Calculated properties

When a neutral Ta vacancy (next to 3 C and 3 N) in Ta2CN (space group P-3m1) (32-atom cell, from the pure elements) is calculated with vdW-DF3-opt2 (remark: doubtful: it includes the strain energy of another functional's geometry), the defect formation energy is 3.51 eV.
When a Fe atom occupying a Zn lattice site (next to 3 Se and 1 Te) in Zn₃Se₂Te (space group C222) (1 in 12) is calculated with hybrid DFT (HSE06), the computed widest gap near the Fermi level is 1.976 eV, the computed gap between filled and empty levels is 1.976 eV, the net spin moment of the cell is 4 μB and the largest spin moment on one atom is 3.594 μB.
We ran PET-OMAD-S (machine-learned potential) on neutral Ar in an interstitial position in AuAlS₂ (space group R3̄m) (64-atom cell, from the pure elements) and found that its defect formation energy is 2.43 eV.
When Au₆AgIn₃ (space group P2₁/m) is calculated with optB86b-vdW, the density of states within about 0.4 eV of the Fermi level is 0.299 states/eV per atom.
When Cl substituting for Se (site 4 of 6) in a sheet of PdZrWSe6 (1 in 18) is calculated with DFT-PBEsol, the substitution energy is 0.01 eV.
When a Ca atom occupying a Ga lattice site (site 2 of 2) in SrGa₄O₇ (space group C2/c) (1 in 8) is calculated with hybrid DFT (HSE06), the computed widest gap near the Fermi level is 2.443 eV, the computed gap between filled and empty levels is 1.772 eV, the net spin moment of the cell is 1 μB and the largest spin moment on one atom is 0.793 μB.
We ran DFT (r2SCAN) on the (11-20) surface of SrRhF6 (space group R-3m) (3.6 Å film) and found that its surface energy is 0.23 J/m².
When NaLi₂CrO₄(100) (space group I4̄2m) (7.5 Å film) is calculated with DFT (r2SCAN) (remark: doubtful), the computed band gap is 0.00 eV.
We ran DFT-PBEsol on a Ni atom occupying a Rh lattice site in IrRhCo₂ (space group I4̄m2) (1 in 9) and found that its substitution energy is 0.15 eV.
When an I atom occupying a Cl lattice site (2-fold site) in tetragonal CsSrCl₃ (1 in 18) is calculated with MACE-MPA-0 (machine-learned potential), the substitution energy is 1.13 eV.
We ran DFT (r2SCAN) on a neutral Sb vacancy in Zr₅Sb₃Se (space group P6₃/mcm) (36-atom cell) and found that its density of states within about 0.4 eV of the Fermi level is 0.581 states/eV per atom.
When a S atom occupying a P lattice site (9-fold site) in TiIrP (space group P31m) (1 in 9) is calculated with WC (remark: doubtful: it includes the strain energy of another functional's geometry), the substitution energy is 0.83 eV.